Computed values

formula  space group  case  theory  energy relative to the unstrained cell [meV/atom]  mean in-plane stress, positive in tension [GPa]
zinc blende ZnS  F4̄3m  +1.6% (110) biaxial strain, out-of-plane dimension fixed  Stillinger-Weber (force field)  4.903  2.368
AlGa₂PAs₂  I4̄m2  (001)-plane biaxial strain: -0.8%  BEEF-vdW  1.141  -0.934
Ca₃GeO  Imma  (001)-plane biaxial strain: +2.25%  r2SCAN meta-GGA  9.154  3.001
Zn₈SeTe₇  P3m1  (101̄0)-plane biaxial strain: -2%  DFT (PBEsol)  6.680  -1.995